First-principles data

HSE06 gives Ba substituting for Lu in LuH3 in P-3c1 (1 in 6) a ΔE_sub of 4.02 eV.

rVV10 gives a Cu atom occupying a Pd lattice site in δ-Pd2Al3 in P-3m1, no. 164 (1 in 18) (remark: doubtful: it includes the strain energy of another functional's geometry) a ΔE_sub of 1.28 eV.

SG4 gives an Au atom occupying a Pd lattice site in BaPdRhGe2 in I-4m2, no. 119 (1 in 5) (remark: doubtful: it includes the strain energy of another functional's geometry) a ΔE_sub of 0.90 eV.

r2SCAN+D3(BJ)-ATM gives a Sb atom occupying an Au lattice site in L12-ordered Au3Cu (1 in 24) a ΔE_sub of 0.65 eV.

r²SCAN gives a Sc atom occupying a Zr lattice site in HfZrTiPd4As4 in Pm, no. 6 (1 in 4) a ΔE_sub of -0.31 eV.

r2SCAN+D3(BJ) predicts that a Ge atom occupying a Ga lattice site (site 6 of 6) in Ga6AlP2As5 in Cm, no. 8 (1 in 12) (remark: doubtful) has a ΔE_sub of 1.75 eV.

HSE06 gives a Ca atom occupying a W lattice site in triclinic CuWO4 (1 in 4) (remark: not the ground state) a ΔE_sub of 7.40 eV.

optB88-vdW gives Ge substituting for As in Ta4C2SbAs in P-6m2 (1 in 4) (remark: doubtful: it includes the strain energy of another functional's geometry) a ΔE_sub of 0.48 eV.

PET-MAD-S 1.6+D3(BJ) (machine-learned potential) predicts that an In atom occupying a Cd lattice site in Ba2CdSe3 in Pnma, no. 62 (1 in 8) has a ΔE_sub of 0.43 eV.

r²SCAN gives a Gd atom occupying an Ag lattice site in AgAlTe2 in I-42d, no. 122 (1 in 10) (remark: doubtful: it includes the strain energy of another functional's geometry) a ΔE_sub of 0.34 eV.

HSE06 predicts that Ag substituting for Pt (6-fold site) in Y6Pt13Ga4 in Im-3m (1 in 26) has a ΔE_sub of 2.68 eV.

HSE06 predicts that a Co atom occupying a Ni lattice site in YNiIn2 in Cmcm, no. 63 (1 in 8) has a ΔE_sub of 1.35 eV.

PET-MAD-S 1.6 (machine-learned potential) predicts that a P atom occupying a Sb lattice site (site 3 of 4) in In3Al2AsSb4 in C2, no. 5 (1 in 12) has a ΔE_sub of -0.48 eV.

r²SCAN predicts that a Ti atom occupying an Ag lattice site in chalcopyrite AgInS2 in I-42d, no. 122 (1 in 8) has a ΔE_sub of -0.52 eV.

GGA-PBEsol predicts that a Zn atom occupying a Cr lattice site in A15 Cr3Ge (1 in 24) has a ΔE_sub of 1.66 eV.

MACE-MPA-0 (machine-learned potential) predicts that a S atom occupying a Te lattice site (site 1 of 3) in Sc4SiTe3 in P2/c, no. 13 (1 in 12) has a ΔE_sub of -1.17 eV.

HSE06 predicts that a Sr atom occupying a Ca lattice site in CaPdF4 in I4/mcm, no. 140 (1 in 4) (remark: doubtful: it includes the strain energy of another functional's geometry) has a ΔE_sub of -0.10 eV.

r²SCAN gives a Ti atom occupying a vanadium lattice site (6-fold site) in NbV2 in P6_3/mmc, no. 194 (1 in 24) a ΔE_sub of 0.55 eV.

GGA-PBEsol gives a Mg atom occupying an Al lattice site (site 4 of 6) in Al3AsSb2 in Pm, no. 6 (1 in 12) a ΔE_sub of 0.27 eV.

HSE06 gives a Te atom occupying a P lattice site in NaCl-type YP (1 in 16) (remark: doubtful: it includes the strain energy of another functional's geometry) a ΔE_sub of 0.15 eV.

r²SCAN predicts that a Be atom occupying a B lattice site in BaB2VO6 in R-3, no. 148 (1 in 8) has a ΔE_sub of 0.80 eV.

r²SCAN predicts that a Cl atom occupying a F lattice site (2-fold site) in NaAgTl2F6 in R3, no. 146 (1 in 18) has a ΔE_sub of 1.43 eV.

GGA-PBEsol gives a S atom occupying a P lattice site in Rh4SiP in R-3m, no. 166 (1 in 4) (remark: doubtful) a ΔE_sub of 1.10 eV.

GGA-PBEsol gives a Ga atom occupying a B lattice site in chalcopyrite CuBSe2 in I-42d, no. 122 (1 in 8) a ΔE_sub of -0.89 eV.